DFT results

1. antimonselite (Sb2Se3), substitutional boron impurity at the selenium site, 4c Wyckoff site, 5 Sb neighbors, mean distance 3.00 Å: DD-RSH-CAM distance from the B atom to its nearest neighbour, Se (charge -1) 2.03 Å, displacement of the B atom from the lattice site (charge -1) 2.75 Å, distance from the B atom to its nearest neighbour, Sb (charge -3) 2.26 Å, displacement of the B atom from the lattice site (charge -3) 0.45 Å